Computed values

LAK on r2SCAN geometries gives an O atom (bonded to 3 Ga; 2.85 Å from the defect) at an O vacancy with one H 3.8 Å away (charge -1; as H on metal; the missing O was bonded to 3 Ga; the metals nearest to the vacant site are Ga at 1.4 Å, In at 2.1 Å, Zn at 2.4 Å, Ga at 3.3 Å and Ga at 3.4 Å) in amorphous indium gallium zinc oxide with an atomic ratio of In:Ga:Zn = 1:3:2 (remark: such values missed their lab check; a learned potential made the glass; metals trap two of the electrons, and in HSE06 such forms are almost never as stable as charge +1) a ¹⁷O C_Q of 5.19 MHz.
DFT-r2SCAN gives an O atom (bonded to 1 Ga and 3 Zn; 3.26 Å from the defect) at an O vacancy (charge 0; the missing O was bonded to 2 Ga and 2 Zn; nearest metals Ga at 1.3 Å, Zn at 1.8 Å, Zn at 2.0 Å, Ga at 2.4 Å and Ga at 3.2 Å) in amorphous indium gallium zinc oxide with an atomic ratio of In:Ga:Zn = 1:2:1 (remark: such values missed their lab check; a learned potential made the glass; includes a lasting rearrangement of the glass) a ¹⁷O C_Q of -3.06 MHz and an asymmetry parameter η of the electric field gradient tensor of 0.57.
HSE06 on r2SCAN geometries predicts that an O atom (bonded to 2 In and 1 Ga at 1.81 to 2.17 Å) in InGaZnO$_4$ (amorphous, quench rate = 3 K/ps) (pristine, quenched model 6) (remark: such values missed their lab check; a learned potential made the glass) has a ¹⁷O C_Q of 4.24 MHz.
HSE06 on r2SCAN geometries predicts that an O atom (bonded to 3 Ga; to 2 Ga and 1 Zn without the defect; 2.55 Å from the defect) at interstitial H (charge -1; as H on metal; nearest metals Ga at 1.6 Å, Ga at 2.1 Å, Ga at 2.5 Å, Ga at 3.0 Å and Ga at 3.7 Å) in amorphous gallium zinc oxide with an atomic Ga:Zn ratio of 5:1 (remark: such values missed their lab check; a learned potential made the glass; usually not the lowest form at this charge; includes a lasting rearrangement of the glass) has a ¹⁷O C_Q of 3.79 MHz.
DFT-r2SCAN gives an O atom (bonded to 2 In and 1 Ga at 1.83 to 2.26 Å) in amorphous indium gallium oxide with an atomic In:Ga ratio of 1:2 (pristine, quenched model 5) (remark: such values missed their lab check; a learned potential made the glass) a ¹⁷O C_Q of 5.37 MHz and an asymmetry parameter η of the electric field gradient tensor of 0.23.
HSE06 on r2SCAN geometries gives an O atom (bonded to 2 Ga; to 3 Ga without the defect; 2.19 Å from the defect) at interstitial H (charge -1; as a hydroxyl; nearest metals Ga at 2.4 Å, Ga at 2.6 Å, Ga at 2.9 Å, Zn at 3.0 Å and Ga at 3.1 Å) in amorphous gallium zinc oxide with an atomic Ga:Zn ratio of 2:1 (remark: such values missed their lab check; a learned potential made the glass; metals trap two of the electrons) a ¹⁷O C_Q of -5.33 MHz.
HSE06 on r2SCAN geometries gives an O atom (bonded to 3 In and 1 Ga at 2.03 to 2.31 Å) in amorphous In-Ga oxide (In:Ga = 2:1) (defect-free, quenched sample 6) (remark: such values missed their lab check; a learned potential made the glass) a ¹⁷O C_Q of 2.26 MHz.
HSE06 on r2SCAN geometries predicts that an O atom (bonded to 2 In and 2 Zn; 3.20 Å from the defect) at interstitial H (charge -1; as H on metal; nearest metals Zn at 1.6 Å, Zn at 1.9 Å, In at 2.2 Å, Zn at 3.0 Å and Zn at 3.1 Å) in amorphous indium zinc oxide with an atomic In:Zn ratio of 1:3 (remark: such values missed their lab check; a learned potential made the glass; usually not the lowest form at this charge) has a ¹⁷O C_Q of 1.82 MHz.
LAK on r2SCAN geometries predicts that an O atom (bonded to 1 In and 3 Zn; 3.11 Å from the defect) at an O vacancy (charge 0; the missing O was bonded to 2 In and 1 Zn; nearest metals In at 1.2 Å, In at 2.1 Å, Zn at 2.2 Å, Zn at 3.1 Å and In at 3.4 Å) in amorphous indium zinc oxide with an atomic In:Zn ratio of 5:1 (remark: such values missed their lab check; a learned potential made the glass) has a ¹⁷O C_Q of -3.34 MHz.
HSE06 on r2SCAN geometries predicts that an O atom (bonded to 2 Ga and 1 Zn; 3.63 Å from the defect) at interstitial H (charge +1; as a hydroxyl; nearest metals Ga at 2.5 Å, Ga at 2.6 Å, Ga at 2.6 Å, Ga at 3.1 Å and Ga at 3.2 Å) in amorphous indium gallium zinc oxide with an atomic ratio of In:Ga:Zn = 1:4:1 (remark: such values missed their lab check; a learned potential made the glass) has a ¹⁷O C_Q of 5.75 MHz.
DFT-r2SCAN gives an O atom (bonded to 3 In; 2.75 Å from the defect) at interstitial H (charge -1; as H on metal; nearest metals Zn at 1.7 Å, Zn at 2.0 Å, In at 2.4 Å, In at 2.8 Å and Ga at 3.6 Å) in amorphous indium gallium zinc oxide with an atomic ratio of In:Ga:Zn = 2:3:1 (remark: such values missed their lab check; a learned potential made the glass; usually not the lowest form at this charge; includes a lasting rearrangement of the glass) a ¹⁷O C_Q of 5.15 MHz and an asymmetry parameter η of the electric field gradient tensor of 0.36.
HSE06 on r2SCAN geometries gives an O atom (neighbours Ga at 1.82 Å (which has 4 O), Ga at 1.86 Å (4 O), Zn at 1.93 Å (3 O); 2.8 Å from the defect) at an O vacancy holding one H (charge +1; as H on metal; the missing O was bonded to 2 Ga and 1 Zn; nearest metals Ga at 1.8 Å, Zn at 2.0 Å, Ga at 3.1 Å, Ga at 3.5 Å and Zn at 3.6 Å) in amorphous gallium zinc oxide with an atomic Ga:Zn ratio of 1:1 (remark: such values missed their lab check; a learned potential made the glass) a ¹⁷O C_Q of 5.67 MHz and an asymmetry parameter η of the electric field gradient tensor of 0.23.
DFT-r2SCAN gives an O atom (bonded to 2 Ga and 1 Zn; 3.09 Å from the defect) at an O vacancy holding one H (charge -1; as H on metal; the missing O was bonded to 2 Ga and 1 Zn; nearest metals Ga at 1.7 Å, Zn at 1.9 Å, Ga at 2.5 Å, Zn at 3.2 Å and Ga at 3.3 Å) in amorphous indium gallium zinc oxide with an atomic ratio of In:Ga:Zn = 1:3:6 (remark: such values missed their lab check; a learned potential made the glass; it may ionize in a larger cell; metals trap two of the electrons, and in HSE06 such forms are almost never as stable as charge +1) a ¹⁷O C_Q of -4.57 MHz and an asymmetry parameter η of the electric field gradient tensor of 0.74.
LAK on r2SCAN geometries gives an O atom (bonded to 2 In and 1 Ga; 3.70 Å from the defect) at interstitial H (charge -1; as H on metal; nearest metals In at 1.8 Å, Zn at 2.4 Å, Zn at 2.5 Å, In at 2.8 Å and Zn at 3.0 Å) in amorphous In-Ga-Zn oxide (In:Ga:Zn = 2:1:3) (remark: such values missed their lab check; a learned potential made the glass; usually not the lowest form at this charge; the sign means little, as η is near 1) a ¹⁷O C_Q of 4.87 MHz.
LAK on r2SCAN geometries gives an O atom (bonded to 3 In and 1 Ga; 3.84 Å from the defect) at an O vacancy (charge 0; the missing O was bonded to 2 Ga and 1 Zn; nearest metals Ga at 1.5 Å, Ga at 1.7 Å, Zn at 2.1 Å, Ga at 3.2 Å and In at 3.5 Å) in amorphous In-Ga-Zn oxide (In:Ga:Zn = 10:1:1) (remark: such values missed their lab check; a learned potential made the glass; it may ionize in a larger cell; the sign means little, as η is near 1) a ¹⁷O C_Q of 2.24 MHz.
HSE06 on r2SCAN geometries predicts that an O atom (bonded to 4 In at 2.11 to 2.33 Å) in amorphous In2O3 (defect-free, quenched sample 6) (remark: such values missed their lab check; a learned potential made the glass) has a ¹⁷O C_Q of 1.93 MHz.
HSE06 on r2SCAN geometries gives an O atom (bonded to 1 In and 2 Ga at 1.83 to 2.10 Å) in amorphous indium gallium oxide with an atomic In:Ga ratio of 1:1 (pristine, quenched model 7) (remark: such values missed their lab check; a learned potential made the glass) a ¹⁷O C_Q of 5.28 MHz.
HSE06 on r2SCAN geometries predicts that an O atom (bonded to 2 In and 1 Zn; 2.99 Å from the defect) at an O vacancy with one H 3.4 Å away (charge -1; as H on metal; the missing O was bonded to 1 In, 1 Ga and 2 Zn; the metals nearest to the vacant site are In at 1.4 Å, In at 2.1 Å, In at 2.1 Å, Zn at 3.0 Å and Ga at 3.4 Å) in amorphous indium gallium zinc oxide with an atomic ratio of In:Ga:Zn = 4:2:3 (remark: such values missed their lab check; a learned potential made the glass; metals trap two of the electrons, and in HSE06 such forms are almost never as stable as charge +1) has a ¹⁷O C_Q of 6.50 MHz.
LAK on r2SCAN geometries gives an O atom (bonded to 1 In, 1 Ga and 1 Zn; 1.72 Å from the defect) at interstitial H (charge -1; as a hydroxyl; nearest metals Ga at 2.4 Å, In at 2.5 Å, In at 2.6 Å, Ga at 2.9 Å and In at 3.1 Å) in amorphous indium gallium zinc oxide with an atomic ratio of In:Ga:Zn = 3:1:1 (remark: such values missed their lab check; a learned potential made the glass; it may ionize in a larger cell; metals trap two of the electrons, and in HSE06 such forms are almost never as stable as charge +1; includes a lasting rearrangement of the glass) a ¹⁷O C_Q of 4.83 MHz.
HSE06 on r2SCAN geometries predicts that an O atom (bonded to 1 In and 2 Ga; 3.59 Å from the defect) at interstitial H (charge -1; as a hydroxyl; nearest metals Zn at 2.4 Å, Ga at 2.4 Å, Ga at 2.5 Å, Ga at 2.7 Å and In at 2.9 Å) in amorphous indium gallium zinc oxide with an atomic ratio of In:Ga:Zn = 3:2:1 (remark: such values missed their lab check; a learned potential made the glass; metals trap two of the electrons, and in HSE06 such forms are almost never as stable as charge +1; includes a lasting rearrangement of the glass) has a ¹⁷O C_Q of 5.84 MHz.
LAK on r2SCAN geometries gives an O atom (bonded to 1 In and 2 Ga; 2.96 Å from the defect) at interstitial H (charge -1; as H on metal; nearest metals Ga at 1.5 Å, Ga at 2.3 Å, Ga at 2.9 Å, Ga at 3.3 Å and In at 3.4 Å) in amorphous indium gallium oxide with an atomic In:Ga ratio of 1:5 (remark: such values missed their lab check; a learned potential made the glass; usually not the lowest form at this charge) a ¹⁷O C_Q of 5.87 MHz.
LAK on r2SCAN geometries predicts that an O atom (neighbours Ga at 1.86 Å (which has 3 O), In at 2.01 Å (4 O), In at 2.15 Å (5 O); 2.48 Å from the defect) at an O vacancy holding one H (charge +1; as H on metal; the missing O was bonded to 2 In, 1 Ga and 1 Zn; nearest metals Ga at 1.9 Å, In at 2.3 Å, Zn at 2.5 Å, In at 2.7 Å and In at 3.9 Å) in amorphous indium gallium zinc oxide with an atomic ratio of In:Ga:Zn = 4:1:1 (remark: such values missed their lab check; a learned potential made the glass) has a ¹⁷O C_Q of 5.23 MHz and an asymmetry parameter η of the electric field gradient tensor of 0.46.
DFT-r2SCAN gives an O atom (bonded to 3 Ga at 1.82 to 1.93 Å) (the 2nd highest in coupling of 3 such) in amorphous Ga2O3 (defect-free, quenched sample 5) (remark: such values missed their lab check; a learned potential made the glass) a ¹⁷O C_Q of 5.36 MHz and an asymmetry parameter η of the electric field gradient tensor of 0.67.
LAK on r2SCAN geometries gives an O atom (bonded to 2 In and 1 Zn; to 3 In and 1 Zn without the defect; 1.58 Å from the defect) at interstitial H (charge +1; as a hydroxyl; nearest metals In at 2.5 Å, In at 2.6 Å, Zn at 2.7 Å, In at 2.8 Å and Zn at 2.9 Å) in amorphous indium zinc oxide with an atomic In:Zn ratio of 2:1 (remark: such values missed their lab check; a learned potential made the glass) a ¹⁷O C_Q of -3.03 MHz.